Calculated properties

[DFT-r2SCAN] Sr₃Sn₂ (P4/mbm): n(Sn 5s) per atom summed over filled states = 1.7, DOS-weighted average of E − EF over occupied Sn 5s states = -6.77 eV, n(Sn 5p) per atom summed over filled states = 3.8, DOS-weighted average of E − EF over occupied Sn 5p states = -1.35 eV
[DFT-r2SCAN] NbVPd2 (P4/mmm): logarithmic volume derivative of the magnetic moment = 3.04, bulk modulus of elasticity = 176 GPa
[DFT-r2SCAN] CoNi₅Ga₆ (Immm): n(Ga 4p) per atom summed over filled states = 2.4, DOS-weighted average of E − EF over occupied Ga 4p states = -4.83 eV
[r²SCAN shifted to the HSE06 gap] DyAlO3 (Pnma): refractive index for 589 nm light polarised parallel to the a-axis = 1.93, index of refraction for b-polarized light (589 nm) = 1.91, c-axis refractive index at 589 nm = 1.94